Simulation summary

* amorphous SiO2 with 4.1 OH per nm², MoF6 adsorbed on a full inhibitor layer of bis(dimethylamino)dimethylsilane (bound by SiMe2(NMe2)2 + H* → SiC4H12N* + C2H7N; 2.1 per nm²), less one molecule per cell,, 1.45 nm² cell, gas at 10 Pa: transition-state theory on r²SCAN+rVV10 (remark: not checked against measurements; its electronic state is in doubt; one patch of a glass that a learned potential made; the reference layer relaxed to a lower form; the slab has a lower form; with estimated vibrations) log10 of the equilibrium site occupancy (fraction of sites) by the intact molecule at 400 °C, neglecting reactions -8.6
* amorphous In-Zn-O with In:Zn = 2:1, Zn atom (bonded to 4 O; 3.49 Å from the defect) at an O vacancy holding two H (charge +2; as one H on metal and a hydroxyl; the missing O was bonded to 2 In and 2 Zn; nearest metals In at 2.0 Å, Zn at 2.1 Å, In at 2.7 Å, Zn at 3.3 Å and Zn at 3.4 Å): r2SCAN (remark: not checked against measurements; a learned potential made the glass; without the cell's charged background, about 0.2 eV higher per unit of positive charge; with the core hole its sign may differ) initial-state Zn 1s binding energy relative to the average for zinc in the defect-free film 0.11 eV, Zn 1s BE shift (initial state only, same atom, defective minus pristine) -0.20 eV
* the aqueous equilibrium [Ca(H2O)9]²⁺ + NH3 ⇌ [Ca(NH3)(H2O)7]²⁺ + 2 H2O: PBE0-D3(BJ)/SMD//B3LYP-D4 with no outer waters (remark: the same calculation in ωB97M-V/SMD missed its lab check; the method's mean absolute error on like measurements is 8.8 log units) log10 of the stability constant at 25 °C 4.9
* decomposition of adsorbed SiI(CH3)2 to adsorbed SiICH3 and adsorbed CH3 on the Cu(111) surface: optB88-vdW//rev-vdW-DF2 (remark: not checked against measurements; an adsorbate has partly split) surface reaction energy ΔE, each adsorbate in its own cell 2.96 eV